{"formula": "Ta7Nb11Te24", "sg": "P2/m", "xc": "rev-vdW-DF2", "cell volume per atom [Å³/atom]": 23.8}
{"formula": "trigonal Ni6ReMg2H9", "sg": "No. 162", "xc": "r2SCAN", "cell volume per atom [Å³/atom]": 7.2}
{"formula": "trigonal Mg4YKSe6", "sg": "No. 164", "xc": "r2SCAN", "cell volume per atom [Å³/atom]": 27.3}
{"formula": "cubic Bi3Ru", "sg": "No. 204", "xc": "r2SCAN", "cell volume per atom [Å³/atom]": 28.6}
{"formula": "Cd2B9N9", "sg": "P2/m", "xc": "r2SCAN", "cell volume per atom [Å³/atom]": 11.2}
{"formula": "monoclinic nickel(III) oxide (Ni2O3)", "sg": "No. 10", "xc": "r2SCAN+U", "cell volume per atom [Å³/atom]": 10.1}
{"formula": "BeAl2SiP4", "sg": "I-4", "xc": "r2SCAN", "cell volume per atom [Å³/atom]": 18.5}
{"formula": "hexagonal Mo3KSe3", "sg": "No. 176", "xc": "r2SCAN", "cell volume per atom [Å³/atom]": 23.5}